Simulation summary

[transition-state theory on ωB97M-V//r²SCAN+rVV10] amorphous Si3N4 with 4.3 NH2 and 4.3 NH per nm², reaction N-H* + hexyne → N-(hexyne·H)* (hexyne = 3-hexyne), 1.16 nm² cell, gas at 10 Pa (remark: r2SCAN+rVV10 missed its lab check on sticking probabilities; its edge-sharing tetrahedra may be unusually reactive; one patch of a glass that a learned potential made; the slab has a lower form): log10 of the net rate per site in s⁻¹, ignoring competing reactions (150 °C) = -18.3, log10 of the net rate per site in s⁻¹, ignoring competing reactions (250 °C) = -15.1, log10 of the net rate per site in s⁻¹, ignoring competing reactions (350 °C) = -12.9, log10 of the net rate per site in s⁻¹, ignoring competing reactions (450 °C) = -11.3
[transition-state theory on optB88-vdW//r²SCAN+rVV10] amorphous HfO₂ surface with an OH density of 6.7 nm⁻², reaction Ru(tmm)(CO)3 → Ru(tmm)(CO)2* + CO (Ru(tmm)(CO)3 = tricarbonyl(trimethylenemethane)ruthenium) at a full inhibitor layer of ethanol (bound by EtOH + OH* → C2H5O* + H2O; 5.9 per nm²), less one molecule per cell,, in-plane cell area 1.19 nm², pressure of the gas 10 Pa (remark: not checked against measurements; one patch of a glass that a learned potential made; with estimated vibrations): log10 of the net rate per site in s⁻¹, ignoring competing reactions (150 °C) = -20.9, log10 of the net rate per site in s⁻¹, ignoring competing reactions (250 °C) = -16.9, log10 of the net rate per site in s⁻¹, ignoring competing reactions (350 °C) = -14.1
[transition-state theory on HSE06-D3(BJ)//r²SCAN+rVV10] amorphous Al2O3 with 7.2 OH per nm², reaction SiH3Cl → SiH3* + Cl*, 1.11 nm² cell, gas at 10 Pa (remark: r2SCAN+rVV10 missed its lab check on sticking probabilities; a lower path may exist; a product has no bond to the surface, and might desorb; includes a surface proton's move; one patch of a glass that a learned potential made; the product can fall back, so it assumes a further step that takes 1 s; the slab has a lower form; with estimated vibrations): log10 of the net rate per site in s⁻¹, ignoring competing reactions (150 °C) = -3.4, log10 of the net rate per site in s⁻¹, ignoring competing reactions (250 °C) = -3.5, log10 of the net rate per site in s⁻¹, ignoring competing reactions (350 °C) = -5.1, log10 of the net rate per site in s⁻¹, ignoring competing reactions (450 °C) = -6.3
[transition-state theory on rev-vdW-DF2//r²SCAN+rVV10] Mo (110), bare, reaction MoO2Cl2 → MoO2Cl* + Cl* at a full inhibitor layer of 1-hexyne (bound by BuCCH → C6H9* + ½ H2; 5.9 per nm²), less one molecule per cell,, in-plane cell area 1.54 nm², pressure of the gas 10 Pa (remark: not checked against measurements; from a constrained structure, not a true saddle; the rate leaves out the wait in a deeper state, so may be far too fast; the top may be a constrained point on the way into the layer; with estimated vibrations): log10 of the net rate per site in s⁻¹, ignoring competing reactions (250 °C) = -2.8, log10 of the net rate per site in s⁻¹, ignoring competing reactions (400 °C) = -2.3, log10 of the net rate per site in s⁻¹, ignoring competing reactions (550 °C) = -1.9
[transition-state theory on r²SCAN+rVV10] amorphous SiO₂ surface with an OH density of 4.1 nm⁻², reaction O-[C3H9Si]* + InCp → O-In* + [C3H9Si]C5H5 (InCp = (cyclopentadienyl)indium) at a full inhibitor layer of (dimethylamino)trimethylsilane (bound by SiMe3(NMe2) + H* → SiC3H9* + C2H7N; 2.8 per nm²), less one molecule per cell,, in-plane cell area 1.45 nm², pressure of the gas 10 Pa (remark: not checked against measurements; one patch of a glass that a learned potential made; the slab has a lower form; with estimated vibrations): log10 of the net rate per site in s⁻¹, ignoring competing reactions (150 °C) = -23.9, log10 of the net rate per site in s⁻¹, ignoring competing reactions (250 °C) = -19.2, log10 of the net rate per site in s⁻¹, ignoring competing reactions (350 °C) = -16.0
[transition-state theory on r²SCAN+rVV10] Ru (0001), bare, reaction [C4H11O3P]* + Ru(PhEt)(Et-chd) → [C4H11O3P]Ru(PhEt)* + Et-chd (Ru(PhEt)(Et-chd) = (1-ethyl-1,4-cyclohexadiene)(ethylbenzene)ruthenium) at a full inhibitor layer of butylphosphonic acid (bound by BuPO3H2 → PC4H10O3* + ½ H2; 5.7 per nm²), in-plane cell area 1.57 nm², pressure of the gas 10 Pa (remark: not checked against measurements; crowded by its periodic images; from a constrained structure, not a true saddle; its electronic state is in doubt; the final products' energy is unknown; the reference layer relaxed to a lower form; with estimated vibrations): log10 of the net rate per site in s⁻¹, ignoring competing reactions (150 °C) = -74.0, log10 of the net rate per site in s⁻¹, ignoring competing reactions (250 °C) = -59.9, log10 of the net rate per site in s⁻¹, ignoring competing reactions (350 °C) = -50.3
[transition-state theory on r²SCAN+rVV10] bare W(110), reaction Ti(NMe2)4 → C8H23N4Ti* + H* (by C-H scission; Ti(NMe2)4 = tetrakis(dimethylamido)titanium), 1.13 nm² cell, gas at 10 Pa (remark: this method missed its lab check on sticking probabilities): log10 of the net rate per site in s⁻¹, ignoring competing reactions (150 °C) = 4.2, log10 of the net rate per site in s⁻¹, ignoring competing reactions (250 °C) = 4.2, log10 of the net rate per site in s⁻¹, ignoring competing reactions (350 °C) = 4.1, log10 of the net rate per site in s⁻¹, ignoring competing reactions (450 °C) = 4.1
[transition-state theory on r²SCAN+rVV10] bare Cu(111), reaction Ru(EtCp)2 → C14H17Ru* + H* (by C-H scission; Ru(EtCp)2 = bis(ethylcyclopentadienyl)ruthenium) at a full inhibitor layer of iodoethane (bound by EtI → C2H5* + I*; 2.7 per nm²), 1.48 nm² cell, gas at 10 Pa (remark: not checked against measurements; assumes that the H is carried off; with estimated vibrations): log10 of the net rate per site in s⁻¹, ignoring competing reactions (150 °C) = -11.3, log10 of the net rate per site in s⁻¹, ignoring competing reactions (250 °C) = -9.3, log10 of the net rate per site in s⁻¹, ignoring competing reactions (350 °C) = -7.8